formula; symmetry; case; theory; density of states within about 0.2 eV of the Fermi energy [states/eV per atom]
W4Ir2PtAg; Pmm2, #25; +1% (001) biaxial strain; r2SCAN-L; 0.528
Ga3AlPSb3; R3m, #160; +0.5% (0001) biaxial strain; MS-B86bl; 0.036
HfZr4In; Cmmm, #65; -; vdW-DF3-opt2; 1.125
NbIr2Al6; Fmmm, #69; -; GGA-PBEsol; 0.585